DFT results

formula; case; method; remark; result
the aqueous cleavage of the Si-O bond of SiF3-OSi(OH)3 (a cluster model of SiO2) by HF; 3 further explicit waters, etchant at 1 mol/L, associative path; PBE0-D3(BJ)/SMD//B3LYP-D4; this method missed its lab check; "Gibbs energy of the reactant complex relative to the separated reactants (25 °C) 17.5 kJ/mol; Gibbs energy of the first transition state relative to the separated reactants (Si-F forms and H transfer, 25 °C) 25.1 kJ/mol; Gibbs energy of the first intermediate relative to the separated reactants (adduct, 25 °C) -7.3 kJ/mol; Gibbs energy of the second transition state relative to the separated reactants (Si-O forms and H transfer, 25 °C) 28.1 kJ/mol; Gibbs energy of the second intermediate relative to the separated reactants (adduct, 25 °C) 23.3 kJ/mol; Gibbs energy of the third intermediate relative to the separated reactants (adduct, 25 °C) 5.2 kJ/mol"
Si-Cl bond scission (SiO2 with Cl residue, cluster model: Si(OSiH3)(OH)2-Cl, etchant: HF2⁻, solvent: water); 3 further explicit waters, etchant at 1 mol/L, associative path; ωB97M-V/C-PCM//B3LYP-D4; this method missed its lab check; "Gibbs energy of the reactant complex relative to the separated reactants (25 °C) 0.8 kJ/mol; Gibbs energy of the first transition state relative to the separated reactants (Si-F forms, 25 °C) 25.1 kJ/mol; Gibbs energy of the intermediate relative to the separated reactants (adduct, 25 °C) -6.4 kJ/mol; Gibbs energy of the second transition state relative to the separated reactants (Si-Cl breaks, 25 °C) -7.4 kJ/mol; Gibbs energy of the product complex relative to the separated reactants (25 °C) -57.3 kJ/mol"
neutral Si–Ge bond hydrolysis in SiH(SiH3)2–GeH3 (SiGe cluster model) in water; 3 further explicit waters, in pure water, direct path with no adduct; r2SCAN-D4/SMD//B3LYP-D4; this method missed its lab check; "Gibbs energy of the reactant complex relative to the separated reactants (25 °C) 23.5 kJ/mol; Gibbs energy of the first transition state relative to the separated reactants (Si-O forms and Si-Ge breaks, 25 °C) 128.8 kJ/mol; Gibbs energy of the first intermediate relative to the separated reactants (with the bond broken and a new group on the center, 25 °C) 130.3 kJ/mol; Gibbs energy of the second intermediate relative to the separated reactants (with the bond broken and a new group on the center, 25 °C) 104.4 kJ/mol; Gibbs energy of the third transition state relative to the separated reactants (2 H transfers, 25 °C) 94.8 kJ/mol; Gibbs energy of the product complex relative to the separated reactants (25 °C) -13.4 kJ/mol"
aqueous cleavage of the Si-Si bond of Si(OSiH3)2(SiH3)-SiH3 (a cluster model of silicon under its native oxide) by F⁻; 3 further explicit waters, etchant at 1 mol/L, associative path; r2SCAN-D4/SMD//B3LYP-D4; this method missed its lab check; "Gibbs energy of the reactant complex relative to the separated reactants (25 °C) 24.6 kJ/mol; Gibbs energy of the first intermediate relative to the separated reactants (adduct, 25 °C) 27.3 kJ/mol; Gibbs energy of the second transition state relative to the separated reactants (Si-Si breaks, 25 °C) 52.3 kJ/mol; Gibbs energy of the second intermediate relative to the separated reactants (with the bond broken and a new group on the center, 25 °C) 46.7 kJ/mol; Gibbs energy of the third transition state relative to the separated reactants (H transfer, 25 °C) 51.2 kJ/mol; Gibbs energy of the product complex relative to the separated reactants (25 °C) -83.4 kJ/mol"
aqueous-phase rupture of the Ge–O linkage in Ge(OH)3-OGe(OH)3, a cluster mimicking GeO2, by a pair of HF molecules; 3 further explicit waters, etchant at 1 mol/L, its parts already together, associative path; ωB97M-V/C-PCM//B3LYP-D4; this method missed its lab check; "Gibbs energy of the reactant complex relative to the separated reactants (25 °C) 34.0 kJ/mol; Gibbs energy of the first transition state relative to the separated reactants (Ge-F forms and 2 H transfers, 25 °C) 49.8 kJ/mol; Gibbs energy of the first intermediate relative to the separated reactants (adduct, 25 °C) 17.5 kJ/mol; Gibbs energy of the second intermediate relative to the separated reactants (adduct, 25 °C) 17.7 kJ/mol; Gibbs energy of the third transition state relative to the separated reactants (Ge-O breaks, 25 °C) 29.9 kJ/mol; Gibbs energy of the product complex relative to the separated reactants (25 °C) 8.2 kJ/mol"
NH3-assisted hydrolysis of the Si–O bond in the SiO2 cluster model Si(OSiH3)(OH)2-OSiH3 in aqueous solution; 3 further explicit waters, etchant at 1 mol/L, associative path; PBE0-D3(BJ)/SMD//B3LYP-D4; this method missed its lab check; "Gibbs energy of the reactant complex relative to the separated reactants (25 °C) 1.9 kJ/mol; Gibbs energy of the first transition state relative to the separated reactants (Si-O forms and H transfer, 25 °C) 54.0 kJ/mol; Gibbs energy of the intermediate relative to the separated reactants (adduct, 25 °C) 34.4 kJ/mol; Gibbs energy of the second transition state relative to the separated reactants (Si-O breaks, 25 °C) 64.7 kJ/mol; Gibbs energy of the product complex relative to the separated reactants (25 °C) 9.7 kJ/mol"
the aqueous cleavage of the Si-Cl bond of Si(OSiH3)(OH)2-Cl (a cluster model of SiO2 with leftover Cl) by OH⁻; 3 further explicit waters, etchant at 1 mol/L, direct path with no adduct; PBE0-D3(BJ)/SMD//B3LYP-D4; this method missed its lab check; "Gibbs energy of the reactant complex relative to the separated reactants (25 °C) -31.1 kJ/mol; Gibbs energy of the transition state relative to the separated reactants (Si-O forms and Si-Cl breaks, 25 °C) 22.0 kJ/mol; Gibbs energy of the product complex relative to the separated reactants (25 °C) -116.2 kJ/mol"
aqueous cleavage of the Ga-O bond of Ga(OH)2(H2O)-OZn(OH)(H2O)2 (a cluster model of an oxide of In, Ga, Zn or Sn, such as IGZO or ITO) by H2O2 (keeping its O-O bond); 3 further explicit waters, etchant at 1 mol/L, a path on which the metal first binds the new group; ωB97M-V/C-PCM//B3LYP-D4; "this method missed its lab check; includes the metal's uptake of water; the metal may hold too few waters; forms with a further bridge, which can be much lower, were left out"; "Gibbs energy of the reactant complex relative to the separated reactants (25 °C) -5.3 kJ/mol; Gibbs energy of the first transition state relative to the separated reactants (Ga-O forms and H transfer, 25 °C) 31.3 kJ/mol; Gibbs energy of the intermediate relative to the separated reactants (with the bond whole and a new group other than water on the metal, 25 °C) -0.5 kJ/mol; Gibbs energy of the second transition state relative to the separated reactants (Ga-O breaks, 25 °C) 41.6 kJ/mol; Gibbs energy of the product complex relative to the separated reactants (25 °C) 5.6 kJ/mol"
neutral Si–Sn bond hydrolysis in Si(OH)3–SnH3 (SiGeSn cluster model) in water; 3 further explicit waters, in pure water, associative path; LC-ωPBE-D3(BJ)/SMD//B3LYP-D4; this method missed its lab check; "Gibbs energy of the reactant complex relative to the separated reactants (25 °C) 10.5 kJ/mol; Gibbs energy of the first transition state relative to the separated reactants (Si-O forms, 25 °C) 60.1 kJ/mol; Gibbs energy of the first intermediate relative to the separated reactants (adduct, 25 °C) 55.3 kJ/mol; Gibbs energy of the second transition state relative to the separated reactants (Si-Sn breaks, 25 °C) 74.4 kJ/mol; Gibbs energy of the second intermediate relative to the separated reactants (with the bond broken and a new group on the center, 25 °C) 47.7 kJ/mol; Gibbs energy of the third transition state relative to the separated reactants (Si-O forms, 25 °C) 67.9 kJ/mol"
Si-H scission by F⁻ (aq., SiH(SiH3)2-H cluster for Si); 1 further explicit water, etchant at 1 mol/L, associative path; LC-ωPBE-D3(BJ)/SMD//B3LYP-D4; "this method missed its lab check; with so few waters the separated reactants lie too high, so the etchant seems too reactive"; "Gibbs energy of the reactant complex relative to the separated reactants (25 °C) 24.6 kJ/mol; Gibbs energy of the first transition state relative to the separated reactants (Si-F forms, 25 °C) 33.9 kJ/mol; Gibbs energy of the intermediate relative to the separated reactants (adduct, 25 °C) 20.9 kJ/mol; Gibbs energy of the second transition state relative to the separated reactants (Si-H breaks and H transfer, 25 °C) 83.2 kJ/mol; Gibbs energy of the product complex relative to the separated reactants (25 °C) -25.1 kJ/mol"
breaking of the Si–O bond in the SiO2 model compound Si(OSiH3)F2-OSiH3 by HF combined with HCl under aqueous conditions; 3 further explicit waters, etchant at 1 mol/L, its parts already together, associative path; ωB97M-V/SMD//B3LYP-D4; this method missed its lab check; "Gibbs energy of the reactant complex relative to the separated reactants (25 °C) 22.5 kJ/mol; Gibbs energy of the first transition state relative to the separated reactants (Si-F forms and H transfer, 25 °C) 47.4 kJ/mol; Gibbs energy of the first intermediate relative to the separated reactants (adduct, 25 °C) 35.9 kJ/mol; Gibbs energy of the second transition state relative to the separated reactants (H transfer, 25 °C) 43.0 kJ/mol; Gibbs energy of the second intermediate relative to the separated reactants (adduct, 25 °C) 36.6 kJ/mol; Gibbs energy of the third transition state relative to the separated reactants (Si-O breaks, 25 °C) 44.3 kJ/mol"
the aqueous cleavage of the Ge-Ge bond of GeH(GeH3)2-GeH3 (a cluster model of germanium) by HF; 3 further explicit waters, etchant at 1 mol/L, direct path with no adduct; LC-ωPBE-D3(BJ)/SMD//B3LYP-D4; this method missed its lab check; "Gibbs energy of the reactant complex relative to the separated reactants (25 °C) 25.1 kJ/mol; Gibbs energy of the transition state relative to the separated reactants (Ge-F forms, Ge-Ge breaks and 4 H transfers, 25 °C) 177.0 kJ/mol; Gibbs energy of the product complex relative to the separated reactants (25 °C) 45.0 kJ/mol"
aqueous Si-Si bond oxidation reaction Si(SiH3)(OH)2-SiH3 + H2SO5 (cluster model of silicon); 3 further explicit waters, etchant at 1 mol/L, its parts already together, one-step oxidation; ωB97M-V/C-PCM//B3LYP-D4; this method missed its lab check; "Gibbs energy of the reactant complex relative to the separated reactants (25 °C) 18.7 kJ/mol; Gibbs energy of the transition state relative to the separated reactants (2 Si-O bonds form, Si-Si breaks, O-O breaks and H transfer, 25 °C) 122.0 kJ/mol; Gibbs energy of the product complex relative to the separated reactants (25 °C) -546.4 kJ/mol"
cleavage of the Ge–Si bond by aqueous F⁻ in the GeH2(SiH3)-SiH3 cluster model of SiGe; 3 further explicit waters, etchant at 1 mol/L, direct path with no adduct; ωB97M-V/SMD//B3LYP-D4; this method missed its lab check; "Gibbs energy of the reactant complex relative to the separated reactants (25 °C) 36.4 kJ/mol; Gibbs energy of the first transition state relative to the separated reactants (Ge-F forms, Ge-O forms and Ge-Si breaks, 25 °C) 168.5 kJ/mol; Gibbs energy of the intermediate relative to the separated reactants (with the bond broken and a new group on the center, 25 °C) 163.0 kJ/mol; Gibbs energy of the second transition state relative to the separated reactants (H transfer, 25 °C) 165.1 kJ/mol; Gibbs energy of the product complex relative to the separated reactants (25 °C) 54.2 kJ/mol"
acidic Si–O hydrolysis (cluster: Si(CH3)3-OSiH3, model for: low-k SiCOH, etchant: aq. H3O⁺); 3 further explicit waters, etchant at 1 mol/L, direct path with no adduct; PBE0-D3(BJ)/SMD//B3LYP-D4; "this method missed its lab check; probably too high, as the hydronium must stay beside the bond"; "Gibbs energy of the reactant complex relative to the separated reactants (25 °C) 32.9 kJ/mol; Gibbs energy of the transition state relative to the separated reactants (Si-O forms, Si-O breaks and 2 H transfers, 25 °C) 98.8 kJ/mol; Gibbs energy of the product complex relative to the separated reactants (25 °C) 43.2 kJ/mol"
HF pathway for Si–O cleavage of the SiO_xN_y model cluster Si(NHSiH3)2(OH)-OSiH3 in water; 3 further explicit waters, etchant at 1 mol/L, associative path; LC-ωPBE-D3(BJ)/SMD//B3LYP-D4; this method missed its lab check; "Gibbs energy of the reactant complex relative to the separated reactants (25 °C) 32.5 kJ/mol; Gibbs energy of the first transition state relative to the separated reactants (Si-F forms and 2 H transfers, 25 °C) 55.0 kJ/mol; Gibbs energy of the first intermediate relative to the separated reactants (adduct, 25 °C) 46.1 kJ/mol; Gibbs energy of the second intermediate relative to the separated reactants (adduct, 25 °C) 42.7 kJ/mol; Gibbs energy of the third transition state relative to the separated reactants (Si-O breaks, 25 °C) 48.2 kJ/mol; Gibbs energy of the product complex relative to the separated reactants (25 °C) 20.7 kJ/mol"
aqueous-phase Si–N bond cleavage by H2O, aided by ethylenediamine, in the SiN_x model cluster Si(NHSiH3)3-NH2; 3 further explicit waters, etchant at 1 mol/L, associative path; ωB97M-V/SMD//B3LYP-D4; this method missed its lab check; "Gibbs energy of the reactant complex relative to the separated reactants (25 °C) 18.0 kJ/mol; Gibbs energy of the first transition state relative to the separated reactants (Si-O forms and H transfer, 25 °C) 63.8 kJ/mol; Gibbs energy of the first intermediate relative to the separated reactants (adduct, 25 °C) 53.0 kJ/mol; Gibbs energy of the second transition state relative to the separated reactants (H transfer, 25 °C) 60.0 kJ/mol; Gibbs energy of the second intermediate relative to the separated reactants (adduct, 25 °C) 13.9 kJ/mol; Gibbs energy of the product complex relative to the separated reactants (25 °C) -40.8 kJ/mol"
aqueous oxidation of the Si-Sb bond of SiH2(OH)-SbH2 (a cluster model of antimony-doped silicon) by HO2⁻; 3 further explicit waters, etchant at 1 mol/L, multistep oxidation; ωB97M-V/SMD//B3LYP-D4; this method missed its lab check; "Gibbs energy of the reactant complex relative to the separated reactants (25 °C) -10.0 kJ/mol; Gibbs energy of the first transition state relative to the separated reactants (Si-O forms, 25 °C) 22.3 kJ/mol; Gibbs energy of the intermediate relative to the separated reactants (adduct, 25 °C) -9.8 kJ/mol; Gibbs energy of the second transition state relative to the separated reactants (Sb-O forms, Si-Sb breaks and O-O breaks, 25 °C) 16.7 kJ/mol; Gibbs energy of the product complex relative to the separated reactants (25 °C) -420.9 kJ/mol"
Si-C bond breaking by HF in the water-solvated SiF3-CH3 cluster model of a low-permittivity organosilicate; 1 further explicit water, etchant at 1 mol/L, associative path; DLPNO-CCSD(T)/CBS//B3LYP-D4 plus ωB97M-V/SMD solvation; this method missed its lab check; "Gibbs energy of the reactant complex relative to the separated reactants (25 °C) 28.2 kJ/mol; Gibbs energy of the intermediate relative to the separated reactants (adduct, 25 °C) 58.7 kJ/mol; Gibbs energy of the second transition state relative to the separated reactants (Si-O forms, Si-C breaks and H transfer, 25 °C) 157.6 kJ/mol; Gibbs energy of the product complex relative to the separated reactants (25 °C) -58.9 kJ/mol"
reaction of aqueous H3PO4 with Ga(OH)2(H2O)-OSn(OH)3 (a model cluster for oxides of In, Ga, Zn or Sn, including IGZO and ITO) that breaks the Ga-O bond; 3 further explicit waters, etchant at 1 mol/L, a path on which the metal first binds the new group; r2SCAN-D4/SMD//B3LYP-D4; "this method missed its lab check; includes the metal's uptake of water; the metal may hold too few waters; forms with a further bridge, which can be much lower, were left out"; "Gibbs energy of the reactant complex relative to the separated reactants (25 °C) -86.3 kJ/mol; Gibbs energy of the first transition state relative to the separated reactants (Ga-O forms and H transfer, 25 °C) -79.3 kJ/mol; Gibbs energy of the intermediate relative to the separated reactants (with the bond whole and a new group other than water on the metal, 25 °C) -104.9 kJ/mol; Gibbs energy of the product complex relative to the separated reactants (25 °C) -84.1 kJ/mol"
Si-O bond-breaking reaction of the SiON model cluster Si(OSiH3)2(NH2)-OSiH3 by acid hydrolysis with H3O⁺ as the aqueous etchant; 3 further explicit waters, etchant at 1 mol/L, associative path; LC-ωPBE-D3(BJ)/SMD//B3LYP-D4; this method missed its lab check; "Gibbs energy of the reactant complex relative to the separated reactants (25 °C) 5.1 kJ/mol; Gibbs energy of the first transition state relative to the separated reactants (Si-O forms, 25 °C) 19.0 kJ/mol; Gibbs energy of the first intermediate relative to the separated reactants (adduct, 25 °C) 2.8 kJ/mol; Gibbs energy of the second transition state relative to the separated reactants (H transfer, 25 °C) 11.3 kJ/mol; Gibbs energy of the second intermediate relative to the separated reactants (adduct, 25 °C) 8.7 kJ/mol; Gibbs energy of the third intermediate relative to the separated reactants (adduct, 25 °C) 15.2 kJ/mol"
aqueous cleavage of the Si-O bond of Si(OH)3-OSi(OH)3 (a cluster model of SiO2) by water (helped by NH4⁺); 3 further explicit waters, etchant at 1 mol/L, associative path; LC-ωPBE-D3(BJ)/SMD//B3LYP-D4; this method missed its lab check; "Gibbs energy of the reactant complex relative to the separated reactants (25 °C) 9.2 kJ/mol; Gibbs energy of the first intermediate relative to the separated reactants (adduct, 25 °C) 63.1 kJ/mol; Gibbs energy of the second intermediate relative to the separated reactants (adduct, 25 °C) 80.4 kJ/mol; Gibbs energy of the third transition state relative to the separated reactants (H transfer, 25 °C) 82.1 kJ/mol; Gibbs energy of the third intermediate relative to the separated reactants (adduct, 25 °C) 77.6 kJ/mol; Gibbs energy of the fourth transition state relative to the separated reactants (Si-O breaks, 25 °C) 79.1 kJ/mol"
the aqueous cleavage of the Si-O bond of Si(CH3)(OH)2-OSiH3 (a cluster model of a low-k organosilicate) by HF with HCl; 3 further explicit waters, etchant at 1 mol/L, its parts already together, associative path; ωB97M-V/C-PCM//B3LYP-D4; this method missed its lab check; "Gibbs energy of the reactant complex relative to the separated reactants (25 °C) 11.5 kJ/mol; Gibbs energy of the first transition state relative to the separated reactants (Si-F forms and 2 H transfers, 25 °C) 59.8 kJ/mol; Gibbs energy of the first intermediate relative to the separated reactants (adduct, 25 °C) 25.1 kJ/mol; Gibbs energy of the second transition state relative to the separated reactants (H transfer, 25 °C) 56.1 kJ/mol; Gibbs energy of the second intermediate relative to the separated reactants (adduct, 25 °C) 37.5 kJ/mol; Gibbs energy of the third transition state relative to the separated reactants (Si-O breaks and H transfer, 25 °C) 50.5 kJ/mol"
breaking of the silicon-silicon bond in SiH2(OH)-Si(OH)3 (a molecular model of silicon) by the OH⁻ ion in water; 3 further explicit waters, etchant at 1 mol/L, associative path; DLPNO-CCSD(T)/CBS//B3LYP-D4 plus ωB97M-V/SMD solvation; this method missed its lab check; "Gibbs energy of the reactant complex relative to the separated reactants (25 °C) -17.0 kJ/mol; Gibbs energy of the first transition state relative to the separated reactants (Si-O forms and 2 H transfers, 25 °C) 20.7 kJ/mol; Gibbs energy of the first intermediate relative to the separated reactants (adduct, 25 °C) 7.7 kJ/mol; Gibbs energy of the second transition state relative to the separated reactants (Si-Si breaks, 25 °C) 39.2 kJ/mol; Gibbs energy of the second intermediate relative to the separated reactants (with the bond broken and a new group on the center, 25 °C) 11.6 kJ/mol; Gibbs energy of the third transition state relative to the separated reactants (H transfer, 25 °C) 14.9 kJ/mol"